With DFT-PBEsol, we obtain for a slab model of the (101) surface of NiFe (≈10-Å-thick layer, film plane {111} in the underlying cubic frame, outermost Fe exchanged for Al) a theoretical bandgap energy of 0.00 eV.

With PW91, we obtain for a slab model of the (110) surface of Ca (calcium) (thickness of about 10 Å, with substitution of the outermost Ca by Sr) a theoretical bandgap energy of 0.00 eV.

With DFT-PBEsol, we obtain for a sheet of BiSbSTe2 a theoretical bandgap energy of 0.85 eV.

Calculations on the (001) rocksalt barium oxide surface in Fm3̄m (8.4 Å thick film) with DFT-HSE06 yield a theoretical bandgap energy of 2.94 eV. Experiment gives bulk BaO (Fm-3m) a band gap of 3.9 eV.

Calculations on a slab model of the (110) surface of InN (indium nitride) (thickness of about 11 Å, with substitution of the outermost In by B) with DFT-PBEsol (remark: doubtful: the gap is so narrow that the bands may be crossed or inverted) yield a theoretical bandgap energy of 0.14 eV.

With AM05, we obtain for the (100) SrCu₂O₃ surface in Pmmn (7.9 Å thick film) (remark: doubtful: the gap is so narrow that the bands may be crossed or inverted) a theoretical bandgap energy of 0.07 eV.

Calculations on In₄TeS₃ in Pm with HSE06@PBE yield a theoretical bandgap energy of 1.60 eV.

Calculations on the (010) surface of HfZrO4 in P21/m (3.6 Å film) with HSE06@PBE yield a theoretical bandgap energy of 5.46 eV.